DFT results

crystal  space group  system  theory  remark  result
cubic ZrTiMoIr  F-43m  Mn_Ti defect, 1 in every 8 substituted  HSE  -  density of states within about 0.4 eV of the Fermi level 0.482 states/eV per atom; spin polarisation near the Fermi level 14.38 %; net spin moment of the cell 0.589 μB; largest spin moment on one atom 4.057 μB
Ag2HgSnSe4  Pmn21  V substituting for Sn, 1 in 4  WC  doubtful: it includes the strain energy of another functional's geometry  substitution energy -0.19 eV
TaNb2Si2  P4/mbm  -  r²SCAN  -  lattice constant a 6.709 Å; lattice constant c 3.503 Å; density 8.908 g/cm³; mean distance to the nearest neighbour 2.531 Å; shortest distance between two atoms 2.420 Å
ThCr2Si2-type RbCo2Se2  -  (100) surface, 7.6 Å slab  r²SCAN  -  surface energy 0.44 J/m2
Sn3Ge8Si3  Cm  In substituting for Ge (site 5 of 8), 1 in 16  optB88-vdW  -  density of states within about 0.4 eV of the Fermi level 0.148 states/eV per atom
tetragonal Ti2Pd9Al  P4/mmm  Si_Al defect, 1 in every 4 substituted  BEEF-vdW  -  density of states within about 0.4 eV of the Fermi level 0.381 states/eV per atom
Sc3Sn5  P-62m  -  r²SCAN  -  calculated band gap 0.00 eV
cubic perovskite rubidium magnesium chloride  -  Cu_Mg defect, 1 in every 7 substituted  r²SCAN+rVV10  doubtful: the run may have ended in a false, metastable or unconverged electronic or spin state  substitution energy 4.93 eV
monoclinic NaInP  C2/m  Pb_P defect, 1 in every 12 substituted  BLYP+D3  doubtful: it includes the strain energy of another functional's geometry  substitution energy 1.35 eV
tetragonal Cd4FeOSe4  I-4  (100) surface, 4.5 Å slab  HSE  -  electron affinity 4.96 eV
tetragonal Cr2Rh3Zn  P4/mmm  (101) surface, 5.7 Å slab  HSE  -  density of states within about 0.2 eV of the Fermi level 0.473 states/eV per atom; spin polarisation near the Fermi level 44.08 %; largest spin moment on one atom 3.662 μB
cubic MnRhCoGe  F-43m  -  r²SCAN  -  formation energy -0.43 eV/atom